DFT-r2SCAN run on Al_Ru at the asymmetric Σ75 (3 -4 0)/(2 -11 10) GB (θ = 52.2°) in CsCl-structured RuAl, lowest-energy configuration found, 5.99 antisites/nm² (remark: not checked against measurements; a lower structure may exist; may depend on the cell's size) finished: average segregation energy per antisite atom relative to a substitutional site in bulk RuAl (negative if bound) = -0.66 eV